Computed values

| Formula | System | Method | Remark | Hf 4f7/2 binding energy (referenced to the vacuum level of the adsorbate-free surface, calibrated to one measured line) [eV] |
|---|---|---|---|---|
| clean m-HfO₂(001) | surface Hf atom (bonded to 4 O, and to O of the adsorbate; 0.9 Å below the adsorbate-free surface's top heavy atom) beside intact adsorbed H2O2, coverage 0.95 × 10¹⁴ cm⁻² | PBEsol ΔSCF on r2SCAN+rVV10 geometries | its lab check passed, but had no case like this; the surface is metastable, as it has a lower form; its calibration, in a metal, may not carry over; at best metastable, as a reacted form is lower; a bond of the surface opens; less sure for a transition metal in a compound | 22.00 |